Calculated properties

With r2SCAN+rVV10, we obtain for the reaction Ti(NMe2)4 → Ti(NMe2)3* + NMe2* (dissociative adsorption) on bare Al(111) facet (cell cross-section 1.10 nm² parallel to the surface) (remark: crowded by its periodic images; the saddle covers only part of the step; the saddle may be that of another motion) a Ti-N distance at the transition state (a bond that the reaction breaks) of 3.96 Å and a lower bound on the transition state's imaginary frequency of 60 cm-1.